Calculated properties

With DFT (PBEsol), we obtain for isolated Ag(ads) on biaxially strained Rh(111) (ε = −1.5%, compressive) a nearest-neighbor Rh distance at the lowest-energy site of 2.68 Å, an adatom height at the lowest-energy site, relative to the outermost atom of the clean surface of 2.19 Å, a QTAIM (Bader) charge at the minimum-energy site of 0.13 e, an abs(ms) of the adatom from Hirshfeld partitioning, lowest-energy adsorption site of 0.00 μB and a hcp-site energy referenced to the fcc site of 0.026 eV.